Calculated properties

Compound  Symmetry  Theory  Result
Y3Sc7  C2/m  r2SCAN  bulk modulus B 48 GPa
YAu6In  Pmm2  r2SCAN  Fermi-level DOS projected onto Y 4d orbitals (per eV per Y atom) 0.55; Fermi-level DOS projected onto Au 5d orbitals (per eV per Au atom) 0.070; Fermi-level DOS projected onto In 5s orbitals (per eV per In atom) 0.16; Fermi-level DOS projected onto In 5p orbitals (per eV per In atom) 0.31
Zr2S  P63/mmc  r2SCAN  nearest-neighbour Zr–S distance 2.65 Å
Sr3Pd3Al  C2/m  r2SCAN  DOS at E_F 0.46 per eV per atom
CsK2RhO4  I-42m  r2SCAN  magnitude of the K quadrupole coupling constant 5.72 MHz; highest-frequency K NQR line 2.86 MHz; EFG V_zz (Rh) 5.90 ×10²¹ V/m²; asymmetry parameter η of the Rh EFG tensor 0.00; EFG V_zz (O) 14.4 ×10²¹ V/m²; asymmetry parameter η of the O EFG tensor 0.15
Ag2PuCl6  P21/c  r²SCAN+rVV10  E_form -1.49 eV per atom
Sc3Ga2  P4/mbm  r2SCAN  average atomic basin volume of scandium from Bader analysis 14.5 Å³; average atomic basin volume of gallium from Bader analysis 29.7 Å³
YZnSi  P63/mmc  r2SCAN  average atomic basin volume of yttrium from Bader analysis 16.1 Å³; average atomic basin volume of zinc from Bader analysis 18.4 Å³; average atomic basin volume of silicon from Bader analysis 24.2 Å³
TaTcIrGa  F-43m  r2SCAN  DOS at E_F with SOC 0.03 per eV per atom
Zr4C2P  Cmcm  r2SCAN  C11 344 GPa; C12 102 GPa; C13 98.1 GPa; C22 283 GPa; C23 134 GPa; C33 289 GPa
C11H15NO4  P21  r²SCAN+rVV10 shifted to the HSE06 gap  long-wavelength refractive index 1.68; electronic contribution to the dielectric constant 2.83; real refractive index (589 nm) 1.72; Δn (long-wavelength limit) 0.136; Δn at 589 nm 0.156; Abbe number 26
MgMnSi2O6  C2/c  r²SCAN+U  bulk modulus B 105 GPa
Ca2CuGa3  Pmm2  r2SCAN  nearest-neighbour Cu–Ga distance 2.48 Å; Ga–Ga nearest-neighbor distance 2.55 Å; nearest-neighbour Ca–Ga distance 3.10 Å; nearest-neighbour Ca–Cu distance 3.13 Å
C11H13F3O7  P21  r²SCAN+rVV10  per-atom electron population of the occupied C(2p) states 2.4; C 2p-band center vs. VBM (occupied states) -4.87 eV; per-atom electron population of the occupied H(1s) states 0.7; H 1s-band center vs. VBM (occupied states) -4.31 eV; per-atom electron population of the occupied O(2p) states 4.5; O 2p-band center vs. VBM (occupied states) -3.20 eV
Na3ScBr6  P-31c  r²SCAN+rVV10  average atomic basin volume of sodium from Bader analysis 9.6 Å³; average atomic basin volume of scandium from Bader analysis 10.3 Å³; average atomic basin volume of bromine from Bader analysis 41.2 Å³
Sb2(SO4)3  R-3  r2SCAN  electron DOS mass m_de 6.7 m0; N_C (300 K) 4.4e+20 cm⁻³; energy separation between the two lowest conduction bands 0.00 eV; hole effective mass 5.8 m0; density of states effective mass of holes 7.5 m0; effective density of states for holes at T = 300 K 5.2e+20 cm⁻³